DFT results

## Ir1 Li2 Si3(10-10) surface in P63/mmc
RPBE results
DFT-RPBE adsorption energy E_ad of molecularly adsorbed N2: -0.10 eV